Computed values

amorphous indium-gallium oxide (1:5 In:Ga), Ga atom (bonded to 5 O; 2.83 Å from the defect) at interstitial H (charge -1; as H on metal; nearest metals Ga at 1.5 Å, Ga at 2.8 Å, Ga at 3.1 Å, Ga at 3.3 Å and In at 3.4 Å) by LAK on r2SCAN geometries (remark: such values missed their lab check; a learned potential made the glass; usually not the lowest form at this charge) -> ⁷¹Ga quadrupole coupling constant (C_Q) 13.7 MHz
the gas-phase ion-pair formation e⁻ + GeH2(CO) → GeH2⁻ + CO⁺ + e⁻ by CCSD(T)//ωB97X-D3(BJ) (remark: not checked against measurements) -> thermochemical threshold E_th(0 K) 13.56 eV
reaction Cu(acac)2* → Cu(acac)* + acac* on Al-terminated θ-CuAl2(001) precovered with 5.5 CH3 per nm², 1.83 nm² cell, acac: acetylacetonate by harmonic transition-state theory on r2SCAN+rVV10//rev-vdW-DF2 (remark: the same calculation in rev-vdW-DF2 missed its lab check on clean surfaces' barriers; a bond is so stretched that an adsorbate may be little more than its pieces; the layer rearranges into a higher form than its reference, and a lower one may exist; the saddle has no imaginary mode on a rigid slab; the surface itself rearranges; may be too fast, as any rise to the separated fragments isn't counted) -> log10 of the forward rate constant in s⁻¹ at 200 °C 7.8, log10 of the forward rate constant in s⁻¹ at 300 °C 8.7, log10 of the forward rate constant in s⁻¹ at 400 °C 9.3
Al in place of one Ru atom in the top plane of the Al/Ru-terminated RuAl(110) surface by BEEF-vdW on rescaled rev-vdW-DF2 geometries (remark: the same calculation in rev-vdW-DF2 missed its lab check on pure metals) -> energy to replace one ruthenium atom with aluminum using the elemental solids as reservoirs -0.78 eV, segregation energy relative to the equivalent site 4.2 Å below the surface (negative if this site is favored) -1.07 eV
amorphous gallium-zinc oxide (1:1 Ga:Zn), Zn atom (with a share of the trapped electrons; neighbours O at 1.93, 1.97 and 2.10 Å; nearest metal Zn at 2.44 Å; 2.42 Å from the defect) at interstitial H (charge -1; as a hydroxyl; nearest metals Ga at 2.4 Å, Zn at 2.4 Å, Zn at 2.7 Å, Zn at 3.1 Å and Zn at 3.2 Å) by LAK ΔSCF on r2SCAN geometries (remark: not checked against measurements; a learned potential made the glass; metals trap two of the electrons, and in HSE06 such forms are almost never as stable as charge +1; includes a lasting rearrangement of the glass; without the cell's charged background, about 0.2 eV higher per unit of positive charge) -> Zn 2p XPS binding energy shift vs. the mean over Zn atoms in the defect-free film 0.24 eV
amorphous HfO2 with 6.7 OH per 100 Å² of surface, reaction MoO2Cl2 → MoO2Cl* + Cl*, in-plane cell area 1.19 nm², pressure of the gas 10 Pa by transition-state theory on ωB97M-V//r2SCAN+rVV10 (remark: r2SCAN+rVV10 missed its lab check on sticking probabilities; a higher saddle may lie on the way; one patch of a glass that a learned potential made; other bonds change too; the saddle may be that of another motion) -> log10 of the rate constant from the adsorbed state in s⁻¹ at 250 °C 11.0
Mo growth on Mo(110) by thermal ALD, half-cycle A: MoOCl4, half-cycle B: HCHO, doses: 10 Pa for 2 s then 100 Pa for 10 s, with 5 s purges by a mean-field microkinetic model on optB88-vdW//rev-vdW-DF2 (worse than guessing on published processes) (remark: this model missed its lab check; saturation is unsure, as dense layers rebuild the surface; no growth of Mo, with solid MoO2 favoured; that may be false, as this functional puts deposition too far uphill) -> net growth per cycle of molybdenum at a deposition temperature of 200 °C 0.00 atoms/nm², net growth per cycle of molybdenum at a deposition temperature of 300 °C 0.00 atoms/nm², net growth per cycle of molybdenum at a deposition temperature of 400 °C 0.00 atoms/nm²
dissociative attachment process e + SiH2(NiPr2) → H + SiH(NiPr2)⁻ in the gas phase by B2GP-PLYP-D3(BJ)//ωB97X-D3(BJ) (remark: not checked against measurements) -> thermochemical threshold E_th(0 K) 2.10 eV
Ga dangling bond (backed by two As and one O) with added Cl near the interface of Al2O3 on Ga-terminated GaAs(001), depth 0.5 Å in GaAs from interface 2, between its lower cation-terminated (001) face and Al2O3 by DFT-HSE06 (remark: one site in one model; shallow levels aren't counted; a lower structure may be missing) -> stable charge state for E_F from E_V to E_C in GaAs 0.00 e
bare W(110), reaction Ru(EtCp)2 → Ru(EtCp)* + EtCp* (Ru(EtCp)2 = bis(ethylcyclopentadienyl)ruthenium) at a full inhibitor layer of bis(dimethylamino)dimethylsilane (bound by SiMe2(NMe2)2 → SiC4H12N* + C2H6N*; 1.3 per nm²), 1.48 nm² cell by rev-vdW-DF2//r2SCAN+rVV10 (remark: not checked against measurements; from a constrained structure, not a true saddle; the inhibitors move aside, over an unknown barrier) -> TS energy relative to separated reactants 2.12 eV, activation barrier from the adsorbed state 2.75 eV, transition-state energy difference between the inhibited and uninhibited surfaces (inhibited − uninhibited, each at its best site) 5.00 eV
CH3NH2 on the Si-terminated (111) surface of NiSi2 by rev-vdW-DF2 (remark: this method missed its lab check on binding energies) -> ΔG of adsorption at 200 °C and a pressure of 10 Pa, harmonic adsorbate model 0.18 eV, ΔG of adsorption at 300 °C and a pressure of 10 Pa, harmonic adsorbate model 0.42 eV, ΔG of adsorption at 400 °C and a pressure of 10 Pa, harmonic adsorbate model 0.66 eV
the gas-phase dissociation Al(NCO)⁻ → Al⁻ + NCO by ωB97M-V//ωB97X-D3(BJ) (remark: not checked against measurements; more diffuse functions might bind the anion more) -> 0 K dissociation energy 5.12 eV
Ti substituting for one Pt atom at a depth of 4.0 Å in Si-terminated PtSi(011), lattice parameters b < a < c by r2SCAN+rVV10 on rescaled rev-vdW-DF2 geometries (remark: the same calculation in rev-vdW-DF2 missed its lab check on pure metals) -> energy to replace one platinum atom with titanium using the elemental solids as reservoirs 0.32 eV
ZnO (P63mc) at a doping level of 1.2×10²¹ cm⁻³ (2.78% substitution of Zn by Be), neutral dopants in a periodic supercell, undoped r2SCAN lattice parameters, without SOC by LAK on r2SCAN geometries (remark: not checked against measurements) -> zone-folding-corrected conduction-band group velocity relative to the undoped band's, at the Fermi level that one electron per dopant would give 0.99, unfolded conduction-band spectral weight at the Fermi level expected for one electron per dopant 98 %, Be character of the conduction band at the Fermi level corresponding to one electron per dopant 0.4 %, projected weight of the undoped conduction band on the atom to be replaced, at the level one electron per dopant would reach 1.2 %
regular Si-Si bond with added H and Cl near the interface of SiO2 on Si(001) (model 2), located in Si, interface 1 at a distance of 1.9 Å by DFT-HSE06 (remark: one site in one model; not checked against measurements) -> binding energy (positive if bound) relative to a free H atom and a free Cl atom (charge +2 before and after) 4.26 eV, binding energy (positive if bound) relative to a free H atom and a free Cl atom (charge +1 before and after) 4.41 eV, binding energy (positive if bound) relative to a free H atom and a free Cl atom (charge 0 before and after) 4.58 eV, binding energy (positive if bound) relative to a free H atom and a free Cl atom (Fermi level at the VBM of Si) 4.58 eV, binding energy (positive if bound) relative to a free H atom and a free Cl atom (Fermi level at mid-gap of Si) 4.58 eV, binding energy (positive if bound) relative to a free H atom and a free Cl atom (Fermi level at the CBM of Si) 4.58 eV
a shorted capacitor of polar (Pca21) Hf0.5Zr0.5O2 (001) between Cu(110) electrodes, 8 cation planes thick, ordered alloy, fcc Cu strained to fit the film, abrupt single-domain model, polarization counted from cubic fluorite, planes counted from the interface that the polarization points away from by r2SCAN+rVV10 (remark: not checked against measurements) -> Fermi-level density of states of cation layer 7 0.0059 per eV per cation, Fermi-level density of states of cation layer 8 0.13 per eV per cation